We ran PBE0-D3(BJ)//ωB97X-D3(BJ) on the Mo(CH3)Cl3···Al(CH3)2Cl product complex formed by gas-phase ligand exchange between MoCl4 and Al(CH3)3 (S = 1) (remark: not checked against measurements) and found that its ΔH_298 with respect to the isolated reactants is -147.6 kJ/mol.

We ran ωB97M-V//ωB97X-D3(BJ) on the entrance-channel complex of the gas-phase TaI5 + CH3OH → Ta(CH3O)I4 + HI protolysis (spin multiplicity 1) (remark: not checked against measurements) and found that its ΔH_298 with respect to the isolated reactants is -79.6 kJ/mol.

When the reactant complex of the gas-phase abstraction Rh(cod)Cp + H → Rh(cyclo[CH2CH2CHCHCH2CHCHCH])Cp + H2 (doublet; cod: 1,5-cyclooctadiene) is calculated with PBE0-D3(BJ)//ωB97X-D3(BJ) (remark: not checked against measurements), the ΔH_298 with respect to the isolated reactants is -0.9 kJ/mol.

When the pre-reaction complex of the gas-phase insertion MoCl5 + SiH2 → Mo(SiH2Cl)Cl4 (doublet state) is calculated with r2SCAN-D4//ωB97X-D3(BJ) (remark: not checked against measurements), the ΔH_298 with respect to the isolated reactants is -144.6 kJ/mol.